First-principles data

With rev-vdW-DF2, we obtain for the reaction HfH(NH2)(Cp)* → HfH(NH2)* + (Cp)* on Hf/N-terminated HfN(100) (remark: a much lower path may exist; DFT didn't follow the whole path) a Hf–C distance in the transition state, breaking bond of 3.73 Å, a ν_imag of the transition state (magnitude, slab frozen) of 93 cm^-1, a net Bader charge on the adsorbate in the activated complex of -0.96 e and a ΔE_ZPE‡ for the forward reaction of -0.07 eV.